Calculated properties

(11-20)-oriented Cd2HgSSe2 surface (No. 156), film thickness 4.3 Å by vdW-DF-cx => theoretical energy gap 1.63 eV
(1 0 0)-oriented TaV5C4 surface (No. 12), film thickness 6.1 Å by HSE06 hybrid DFT => theoretical energy gap 0.00 eV
MgYRh2SnSi (No. 12) by BEEF-vdW => theoretical energy gap 0.00 eV
Bi3Se3O (P63/m), (0001) surface, 9.0 Å film by HSE06 hybrid DFT => theoretical energy gap 0.00 eV